Simulation summary

1. GeSn (No. 186): HSE06+D3 cell volume per atom 28 A^3/atom
2. ReAl4 (Im-3m): r2SCAN cell volume per atom 19 A^3/atom